First-principles data

At the PBE level, the (0001) surface of LuF3 (P-3c1) (6.8 Å film) shows an ionisation energy of 8.81 eV.